* filled skutterudite LaFe<sub>4</sub>Sb<sub>12</sub>, wavelength: 633, thickness: 10: r²SCAN minimum plasma frequency over polarization directions 1.47 eV, ratio of the second-largest to the largest principal plasma energy 1, optical reflectance for 633 nm light 57 %, −ε<sub>1</sub>/ε<sub>2</sub> at 633 nm 0.00, CIE 1976 lightness (L*) 80, redness (a*) 2